Computed values

amorphous InGaZnO₄ surface with 6.9 OH groups per nm², band of the O-H stretch of OH bonded to Ga (one mode per cell) at the reacting site after the step O-SiH3* + H2O → O-SiH2(OH)* + H2 (earlier: SiH3(NiPr2) binds at O-H and loses NiPr2 as HNiPr2), lateral cell size 1.2 nm² by r2SCAN+rVV10 (remark: one small patch, and a learned potential made the glass; the product may have lower forms) → mean length of the stretching bonds 0.963 Å, Cartesian force constant between the bond's two atoms (along the bond) 49.8 eV/Å²
Ga-Zn-O in the amorphous phase (Ga:Zn at. ratio 1:5), O atom (bonded to 1 Ga and 3 Zn at 1.90 to 2.15 Å), quenched, defect-free, sample ID 7 by r2SCAN with semicore states (remark: such values missed their lab check; a learned potential made the glass; the sign means little, as η is near 1) → quadrupole coupling C_Q of ¹⁷O 2.83 MHz
SiH₃CH₃ on the Si-terminated (101̄2) surface of TaSi₂ precovered with 6.5 I/nm², simulation cell of 1.53 nm² in the surface plane by rev-vdW-DF2 (remark: a rough estimate, and no saddle; the path's top lies elsewhere) → energy to press the molecule through the layer, relative to the gas 1.26 eV
In-Ga-O in the amorphous phase (In:Ga at. ratio 1:5), O atom (bonded to 3 Ga; 3.04 Å from the defect) at an O vacancy (charge +2; the missing O was bonded to 4 Ga; nearest metals Ga at 2.1 Å, Ga at 2.3 Å, Ga at 2.4 Å, Ga at 2.7 Å and Ga at 3.1 Å) by r²SCAN (remark: not checked against measurements; a learned potential made the glass; includes a lasting rearrangement of the glass; without the cell's charged background, about 0.2 eV higher per unit of positive charge; with the core hole its sign may differ) → initial-state O 1s binding-energy shift (relative to its element's mean in the defect-free film) -0.13 eV, initial-state O 1s binding-energy shift (relative to the same atom without the defect) -0.29 eV
fluorinated monoclinic ZrO2(-111), with 18.0 F per nm², ligand transfer F* + AlCl(CH3)2 → CH3* + AlFCl(CH3), which hands CH3 to a top Zr atom (originally bonded to 5 F and 3 O; already with 1 CH3 in place of as many F), 1.33 nm² cell by rev-vdW-DF2//r2SCAN+rVV10 (remark: not checked against measurements; the starting surface has a lower form; the surface is metastable, as it has a lower form) → adsorption energy before reaction (negative if bound) -1.25 eV, reaction energy (from the separated reactants to the separated products) 0.69 eV
HfO₂ (space group Pca2₁), (010) cleavage, polar orthorhombic structure, axes b < c < a, with a stepped cut in a cell of 5.24 × 10.10 Å by r2SCAN+rVV10 on r2SCAN geometries (remark: not checked against measurements) → relaxed work of separation (both faces together, for the lowest structure found in r2SCAN) 4.35 J/m²
amorphous In-Ga oxide (In:Ga = 1:1), O atom (bonded to 2 In and 2 Ga; 2.79 Å from the defect) at interstitial H (charge +1; as a hydroxyl; nearest metals Ga at 2.4 Å, Ga at 2.7 Å, In at 2.8 Å, In at 2.8 Å and In at 2.8 Å) by HSE06 on r2SCAN geometries (remark: such values missed their lab check; a learned potential made the glass) → quadrupole coupling C_Q of ¹⁷O -3.41 MHz
the reaction SiBr3N(CH3)2* → SiBr2N(CH3)2* + Br* on Si-terminated Mo5Si3(110) by r2SCAN+rVV10//rev-vdW-DF2 (remark: the same calculation in rev-vdW-DF2 missed its lab check) → activation barrier from the adsorbed reactant 0.41 eV, energy of the transition state relative to the gas-phase reactant -0.30 eV